First-principles data

(11$\bar{2}$0) AlNiCo surface in No. 156, slab thickness = 6.5 Å / PBEsol / D(E) averaged from about 0.2 eV below to about 0.2 eV above E$_{F}$: 1.107 states/eV per atom / spin polarization P close to the Fermi level: -39.54 % / maximum spin magnetic moment on a single atom: 1.474 μ_B
Sn$_{3}$S$_{2}$Se in No. 164, neutral S$_{Se}$, 24-atom supercell, referenced to the pure elements / r2SCAN (remark: doubtful: it includes the strain energy of another functional's geometry) / defect formation enthalpy ΔH$_{f}$: 0.0 eV